According to DFT-PBEsol, the band of the bend of OH bonded to Si (mixed with the Si-O stretch of OH bonded to Si; motion of the slab's own bonds; the lower in wavenumber of 2 such; one mode per cell) at the reacting site after the step O-HfBr3* + H2O → O-HfBr2(OH)* + HBr (earlier: HfBr4 binds at O-H and loses Br as HBr) on α-cristobalite SiO2(101) slab bearing 4.9 single silanols (≡Si-OH) per square nanometer of surface (cell area 1.6 nm²) (remark: such values missed their lab check in r2SCAN+rVV10; the product may have lower forms) has a harmonic normal-mode frequency of 884 cm⁻¹. At the r2SCAN+rVV10 level, the band of the antisymmetric Si-H stretch of SiH2 bonded to Cl and Si (one mode per cell) at the reacting site after the step SiH2Cl2(g) → SiH2Cl* + Cl* (at two neighbouring top atoms (bare Si and bare Si)) on otherwise H-passivated (111) surface of Si (cell area 1.2 nm²) (remark: the product may have lower forms) shows a harmonic normal-mode frequency of 2224 cm⁻¹, a ν_anh (Morse estimate) of 2146 cm⁻¹ and a harmonic vibrational frequency upon H-to-D isotopic substitution of 1606 cm⁻¹.